Computed values

formula & symmetry & system & functional & remark & result \\
\hline
initially bare anatase TiO2(001), after replacing 5.5 O per nm² by 2 Cl each & - & 1.28 nm² cell & r2SCAN+rVV10 & a rebuilt layer, which a real surface needn't reach; the starting surface has a lower form & highest occupied level of the slab's upper half (relative to vacuum) -7.76 eV; lowest unoccupied level of the slab's upper half (relative to vacuum) -5.93 eV \\
a-InZnO (In:Zn = 1:3) & - & Zn atom (bonded to 4 O; 2.79 Å from the defect) at interstitial H (charge +1; as a hydroxyl; nearest metals Zn at 2.3 Å, Zn at 2.4 Å, Zn at 2.5 Å, Zn at 2.8 Å and In at 3.3 Å) & r2SCAN meta-GGA & such values missed their lab check; a learned potential made the glass; includes a lasting rearrangement of the glass; the sign means little, as η is near 1 & quadrupole coupling C_Q of ⁶⁷Zn 25.2 MHz; field-gradient asymmetry η 0.95 \\
monoclinic ZrO2 & P21/c & N on O's site next to Ta on Zr's site, charge -1, spin 1/2, on the O site with 4 Zr at a mean 2.21 Å, about C1 symmetry, nucleus: Zr with 7 O at 2.05 to 2.29 Å, 3.48 Å from the atom with the most spin & PBEsol on HSE06 geometries & - & net spin on the atom (in its Voronoi cell) 0.014 electrons \\
added hydrogen atom in amorphous TaC & - & most favorable site in a single supercell, 2.04, 2.08, 2.22 and 2.48 Å from nearby Ta atoms, zero-point energy not included & RPBE on rescaled r2SCAN geometries & not checked against measurements; the glass itself settled at a site, which makes this unsure; a learned potential made the glass & solution energy at the most stable site (per atom, from H2 gas) -0.32 eV \\
aqueous Zr(OH)₃-OZr(OH)₃ + HF₂⁻ reaction (Zr–O cleavage, ZrO₂ cluster model) & - & pathway with the entering group first bound to the metal, at 1 M etchant with 2 more explicit waters & LC-ωPBE-D3(BJ)/SMD//B3LYP-D4 & this method missed its lab check; the change with temperature is unreliable; the metal has fewer neighbors than in many solids, so may react far more easily than its film; the metal may hold too few waters; ωB97M-V's barriers on metals are below measured ones; forms with a further bridge, which can be much lower, were left out & log10 of the Eyring rate per bond in s⁻¹ (80 °C, 1 mol/L of etchant) 3.8 \\
amorphous oxide with a metal composition of In:Ga:Zn = 2:1:3 & - & Zn atom (bonded to 5 O; 3.31 Å from the defect) at an O vacancy holding one H (charge -1; as H on metal; the missing O was bonded to 2 In and 1 Ga; nearest metals In at 1.9 Å, Ga at 1.9 Å, In at 2.4 Å, Zn at 2.6 Å and Zn at 3.3 Å) & r2SCAN meta-GGA & such values missed their lab check; a learned potential made the glass; it may ionize in a larger cell; metals trap two of the electrons, and in HSE06 such forms are almost never as stable as charge +1; the sign means little, as η is near 1 & quadrupole coupling C_Q of ⁶⁷Zn -23.1 MHz; field-gradient asymmetry η 0.95 \\
wurtzite GaN & P6₃mc & Mn on the Ga site next to O on the N site, charge +1, spin 2, about Cs symmetry, nucleus: Mn with 3 N at 1.93 to 1.94 Å and 1 O at 2.15 Å, part of the defect and with the most spin & PBEsol on HSE06 geometries & not checked against measurements & quadrupole coupling eQVzz/h of ⁵⁵Mn 59.4 MHz \\
self-supporting (101)-cut sheet of tetragonal anatase (I41/amd) TiO₂ made up of 6 layers of cations & - & 2×1 cell, bare, 1 Zn on Ti sites and 1 O vacancy per 39 Å² cell, dopants in the outermost cation layer & r2SCAN+rVV10 & not checked against measurements & mean effective coordination number of Zn 3.9; mean bond length of Zn 1.967 Å; mean Bader charge of Zn 1.34 e; shortest distance from Zn to O vacancy 2.04 Å; mean change in the bond vectors far from the dopants 0.01 Å \\